Calculated properties

When Ta2Si in I4/mcm, tetragonal (-1.5% isotropic strain within the (001) plane) is calculated with r2SCAN, the volume is 15.8 A^3/atom. We ran r2SCAN on BeCdSe2 in Cm, monoclinic and found that its volume is 22.3 A^3/atom. We ran PBEsol on BaSnZnSb2 in Cmc21 (at 3 GPa) and found that its volume is 27.8 A^3/atom. When InAl2P3 in I-4m2, tetragonal (+2% isotropic strain within the (001) plane) is calculated with r2SCAN, the strain energy Es is 6.490 meV per atom and the average in-plane normal stress (+ tensile, − compressive) is 2.318 GPa. When PdNiSi2 in Pmn21, orthorhombic is calculated with optB86b-vdW, the electronic density of states near the Fermi level (within about 0.2 eV) is 0.300 states/eV per atom. When KTlI2 in R3m is calculated with TASK, the harmonic mean of the directional hole effective masses is 1.525 mₑ. We ran HSEsol on Ge2PN3 in P21, monoclinic and found that its theoretical electronic band gap is 1.34 eV. We ran PBEsol+DMFT on La2NiO2 in I4/mmm, tetragonal (remark: doubtful: the cell's symmetry or starting geometry may have kept it from a lower structure) and found that its largest persistent d-electron local moment in the paramagnet is 0.752 Bohr magnetons, its highest instantaneous on-site magnetic moment of the d electrons is 1.069 Bohr magnetons and its quasiparticle mass enhancement factor m*/mb is 4.763. When LiZn2GaO4 in I-42m is calculated with v2-sregTM, the harmonic mean of the directional hole effective masses is 0.799 mₑ. We ran r2SCAN+rVV10 on ordered W0.25Mo0.75Te2 in Imm2, orthorhombic and found that its lowest optical-branch frequency at the BZ center (negative for an imaginary mode) is 23.31 cm⁻¹. We ran r2SCAN on CaMg3Te4 in P-43m, cubic and found that its theoretical electronic band gap is 2.97 eV. When PdAuIn4 in P4/mmm, tetragonal is calculated with HSEsol, the stiffness matrix element C33 is 129.2 GPa, the stiffness matrix element C44 is 40.20 GPa, the Poisson's ratio (Voigt–Reuss–Hill average) is 0.326, the polycrystalline P-wave velocity is 3.788 km/s, the vt (polycrystal) is 1.923 km/s and the θD from elastic constants is 229.3 K. We ran PET-OMAD-S (machine-learned potential) on YZr2Rh3 in P4/mmm, tetragonal and found that its Voigt–Reuss–Hill shear modulus is 34.39 GPa, its E_VRH is 95.11 GPa, its stiffness matrix element C11 is 171.3 GPa, its stiffness matrix element C12 is 125.5 GPa, its stiffness matrix element C13 is 110.9 GPa and its stiffness matrix element C33 is 178.5 GPa. We ran LDA+SOC on Ba2PdSe in R-3m, rhombohedral and found that its harmonic mean of the directional hole effective masses is 0.337 mₑ. We ran r2SCAN on CaCu2SiTe4 in I-42m, tetragonal (remark: without LO-TO splitting) and found that its ω_max(Γ) is 353 cm⁻¹. When KGaSiSeS3 in P1, triclinic is calculated with HSE06, the volumetric mass density is 2.695 g cm⁻³, the mean nearest-neighbour distance is 2.311 Å, the cell parameter a is 6.333 Å, the b-axis lattice constant is 6.351 Å, the c is 6.487 Å and the average of the 4 shortest interatomic distances from the Si site is 2.176 Å. We ran PBEsol on HSE06 bands + SOC on InGaAl2P4 in P-42m and found that its hole mobility μh at room temperature (averaged over directions) is 137.2 cm²/Vs, its μh (⊥ c, 300 K) is 142.8 cm²/Vs, its mobility of holes in the c direction at room temperature is 126.0 cm²/Vs, its hole mobility parallel to the applied stress at room temperature is 126.0 cm²/Vs and its mean transverse hole mobility μh (⊥ loading axis, T = 300 K) is 142.8 cm²/Vs. We ran MACE-MPA-0 (machine-learned potential) on BaAuO2 in P63/mmc (+1.12% shear strain between [0001] and [11-20]) and found that its lowest optical-branch frequency at the BZ center (negative for an imaginary mode) is 28.09 cm⁻¹. We ran HSE12s on CaRh2TlSn in I4mm (at 5 GPa) and found that its theoretical electronic band gap is 0.00 eV. When Nb2VN3 in Amm2, orthorhombic is calculated with PBEsol (remark: doubtful), the bulk resistivity at room temperature is 33.2 uOhm cm. We ran PBEsol on NaFe2IO6 in R3, rhombohedral and found that its net spin moment is 0.00 μB per atom. When rock-salt GaN is calculated with vdW-DF3-opt2, the theoretical electronic band gap is 0.26 eV. In the lab, GaN (wurtzite, P63mc) shows a band gap of 3.5 eV (300 K). We ran MS-B86bl on Si4C3Ge in Pmm2, orthorhombic and found that its theoretical electronic band gap is 0.00 eV. We ran PBEsol on TaNb2Ru2N5 in P3m1, trigonal and found that its electronic density of states near the Fermi level (within about 0.2 eV) is 0.817 states/eV per atom. We ran DD-RSH-CAM on Ti2Pt2GeSi in R3m, rhombohedral and found that its theoretical electronic band gap is 1.42 eV. We ran PBEsol on cubic Rb2SiF6 in Fm-3m, cubic and found that its volume is 16.5 A^3/atom. When RuPt2Cd in P4/mmm, tetragonal is calculated with PET-OMAD-S (machine-learned potential), the bulk modulus B is 208 GPa. We ran PBEsol on NiTe2 in Pnnm, orthorhombic and found that its electronic density of states near the Fermi level (within about 0.2 eV) is 0.603 states/eV per atom. We ran PBEsol on Y2SiSe in P4/mmm, tetragonal and found that its lowest optical-branch frequency at the BZ center (negative for an imaginary mode) is 98.86 cm⁻¹, its ab-plane electron-phonon resistivity at room temperature is 18.35 uOhm cm, its phonon-induced electrical resistivity in the c direction at room temperature is 17.31 uOhm cm, its EPC constant λ is 0.143 and its 300 K electron mean free path is 19.60 nm. When CoIrPt4 in C2/m is calculated with HSE06, the net spin moment is 0.75 μB per atom. When ordered In0.25Ga0.75P in P3m1, trigonal (-1.2% isotropic strain within the (10-10) plane) is calculated with r2SCAN (remark: doubtful), the static dielectric constant ε0 is 11.3. When Rb2Na4Ag2SO3 in Pm, monoclinic is calculated with r2SCAN, the relative permittivity εr (electronic contribution, averaged over directions) is 3.430 and the n_avg (long-wavelength limit, mean over directions) is 1.852.